Simulation summary

A surface Ge atom (bonded to 4 Ge, and to Zr of the adsorbate; 1.7 Å below the adsorbate-free surface's top heavy atom) beside the adsorbed product of the step Zr(NMe2)4 → Zr(NMe2)3* + NMe2* on pristine p(2×2)-reconstructed Ge(100) with buckled dimers (adsorption density 0.78 nm⁻²) was studied in r2SCAN+rVV10 (remark: the product may have lower forms), where its shortest bond length Ge-Ge equals 2.45 Å, its longest bond length Ge-Ge equals 2.53 Å and its bond length Ge-Zr (to the adsorbate) equals 3.22 Å.